When a tantalum substitutional on niobium (4-fold site) in monoclinic Nb2W2S5Te3 (space group Pm, monoclinic) (site fraction 1/4) is calculated with rVV10, the average DOS within approximately ±0.4 eV of the Fermi level is 0.436 states/eV per atom.